Calculated properties

r2SCAN meta-GGA predicts that HfTaNbWC4 (Cm) (-1% uniaxial strain along [001]) has a volume per atom of 11.2 A^3/atom.
HISS gives orthorhombic IrCo₅Ag₂ (Amm2) (uniaxially strained by -1% along [001]) an electronic density of states near the Fermi level (within about 0.2 eV) of 0.321 states/eV per atom, a spin polarisation near the Fermi level of -40.04 % and a max. atomic spin moment ms of 2.099 Bohr magnetons.